DFT results

Within dielectric-dependent r2SCAN hybrid on r2SCAN geometries, interstitial Ta in the core of the full 60° dislocation of Si (elemental silicon) [Fd-3m, no. 227] (Burgers vector 1/2⟨110⟩, line along ⟨110⟩, glide plane (111), core structure: glide set, with a 5/7 ring and its core atoms paired along the line, one defect per 15.4 Å of line) (remark: the same calculation in r2SCAN missed its lab check) is found to have a defect–dislocation interaction energy at E_F = E_g/2 above the VBM, attraction counted as positive, charge +1 at the core and 0 in bulk of 0.83 eV. Y substituting for W at a ⟨100⟩ edge dislocation in W (wolfram) [Im-3m, no. 229] (Burgers vector ⟨100⟩, line along ⟨011⟩, glide plane (011), one defect per 8.9 Å of line) was studied in r2SCAN on PBEsol geometries (remark: this method missed its lab check), where its E_b to the dislocation, positive if attractive equals 3.20 eV. C_Si at the Si core of the basal-plane 90° Shockley partial dislocation in SiC (carborundum) [P6_3mc, no. 186] (4H polytype, Burgers vector 1/3⟨1-100⟩, line along ⟨11-20⟩, glide plane (0001), core structure: glide set, with the double-period reconstruction, one defect per 12.3 Å of line) was studied in HSE06 on r2SCAN geometries (remark: the same calculation in r2SCAN missed its lab check in Si), where its binding energy to the dislocation in charge state 0 (positive = attractive) equals 1.39 eV. Si_Ga at the P core of the 90° Shockley partial dislocation in GaP (gallium monophosphide) [F-43m, no. 216] (Burgers vector 1/6⟨112⟩, line along ⟨110⟩, glide plane (111), core structure: glide set, with the double-period reconstruction, one defect per 15.4 Å of line) was studied in dielectric-dependent r2SCAN hybrid on r2SCAN geometries (remark: the same calculation in r2SCAN missed its lab check in Si; includes the potential of a charged line, which depends on the cell), where its defect–dislocation interaction energy at E_F = E_g/2 above the VBM, attraction counted as positive, charge -1 at the core and +1 in bulk equals 0.33 eV. Fe on Ga's site at the Ga core of the Lomer edge dislocation in GaAs [F-43m] (Burgers vector 1/2⟨110⟩, line along ⟨110⟩, glide plane (001), core structure: 5/7 ring, one defect per 16.0 Å of line) was studied in DFT (r2SCAN) (remark: this method missed its lab check in Si; may be much too strong, as the cell's other dislocations add to the shear; the crystal between the cell's cores is strongly sheared), where its binding energy to the dislocation in charge state 0 (positive = attractive) equals 0.19 eV. Within HSE06 on r2SCAN geometries, Cu_Ga at the perfect basal screw dislocation in GaN (gallium mononitride) [P6_3mc, no. 186] (Burgers vector 1/3⟨11-20⟩, line along ⟨11-20⟩, core structure: shuffle set, in the middle of a six-membered ring, one defect per 12.7 Å of line) (remark: the same calculation in r2SCAN missed its lab check in Si) is found to have a defect–dislocation interaction energy, attraction counted as positive, Fermi energy 0.16 eV above the valence band edge of 1.04 eV and a defect–dislocation interaction energy, attraction counted as positive, Fermi energy 2.98 eV above the valence band edge of 1.16 eV. Within HSE06 on r2SCAN geometries, Sn_Cd at the Te core of the 30° Shockley partial dislocation in CdTe (cadmium(II) telluride) [F-43m, no. 216] (Burgers vector 1/6⟨112⟩, line along ⟨110⟩, glide plane (111), lowest core structure found, one defect per 18.5 Å of line) (remark: the same calculation in r2SCAN missed its lab check in Si; includes the potential of a charged line, which depends on the cell) is found to have a binding energy of the defect to the dislocation, positive for attraction, Fermi level 57% of the way from VBM to CBM, charge state +2 at the core vs +1 in the bulk of 0.89 eV, a binding energy to the dislocation in charge state +2 (positive = attractive) of 1.10 eV and a binding energy to the dislocation in charge state +1 (positive = attractive) of 0.70 eV. Interstitial Cu at the core of the 30° Shockley partial dislocation with Sb core atoms in GaSb (gallium(III) antimonide) [F-43m, no. 216] (Burgers vector 1/6⟨112⟩, line along ⟨110⟩, glide plane (111), core structure: glide set, with its core atoms paired along the line, one defect per 17.3 Å of line) was studied in HSE06 on r2SCAN geometries (remark: the same calculation in r2SCAN missed its lab check in Si; includes the potential of a charged line, which depends on the cell; an electronic state is unsure), where its defect–dislocation interaction energy, attraction counted as positive, Fermi energy 0.1 eV above the valence band edge equals 0.26 eV and its defect–dislocation interaction energy, attraction counted as positive, Fermi energy 0.65 eV above the valence band edge equals 1.36 eV.